Calculated properties

Formula, Space group, System, Method, Remark, top zone-centre optical mode [1/cm]
Cu3Au2Sn, C2/m, -, hybrid DFT (HSE06), without LO-TO splitting, 181
TiPbAg2S2Se2, C2, in the Ag2PbSnS2Se2 lattice, DFT-PBEsol, without LO-TO splitting, 368
Hg2Zn4SeTe5, P3m1, -, PET-OMAD-S (machine-learned potential), without LO-TO splitting, 215
PtSSe, C2/m, +2.4% biaxial strain in the (100) plane, rev-vdW-DF2, without LO-TO splitting, 317
Pt3Ti2, C2/m, -, DFT (r2SCAN), without LO-TO splitting, 284
Cu2BeBrCl3, Cm, (010) in-plane biaxial strain of -0.8%, PET-OMat-S (machine-learned potential), without LO-TO splitting, 526
Li3ScAs2, P-3m1, on the lattice of Li3GdAs2, PET-OMat-S (machine-learned potential), without LO-TO splitting, 417
SnPb2Se2Te, P-3m1, (10-10) in-plane biaxial strain of +3%, rev-vdW-DF2, without LO-TO splitting, 131
RuSn, P63/mmc, -, BEEF-vdW, without LO-TO splitting, 183
MnCuYGe2, I-4m2, "+1.5% uniaxial deformation along [110], cell otherwise fixed", DFT-PBEsol, without LO-TO splitting, 266
Cd5ZnS4Te2, P1, -, hybrid DFT (HSE06), without LO-TO splitting, 285
Bi3Sr6IBr2, C2/m, (001) in-plane biaxial strain of +1.5%, DFT (r2SCAN), without LO-TO splitting, 131